CuO10Sn4Zn (space group Amm2); PBEsol+U; net magnetization: 0.06 μ_B/atom
MnNb2O7 (space group Cm); PBE+U; net magnetization: 0.09 μ_B/atom
Cd3CoS4 (space group Amm2); DFT-PBEsol; net magnetization: 0.37 μ_B/atom
AgCoCu2 (space group P-6m2), at the lattice parameters of AgCu2Al; RPBE; net magnetization: 0.43 μ_B/atom
Co3Fe4Ni (space group P4/mmm); DFT-PBEsol; net magnetization: 2.11 μ_B/atom
ClOV, sheet, biaxial in-plane strain ε = +1%; vdW-DF-C09; net magnetization: 0.67 μ_B/atom
LaLu2TiO6 (space group P3m1); DFT-PBEsol; net magnetization: 0.10 μ_B/atom
AgFe3Ni2Pt6 (space group C2/m), (010) in-plane biaxial strain of -2.4%; DFT-PBE; net magnetization: 1.11 μ_B/atom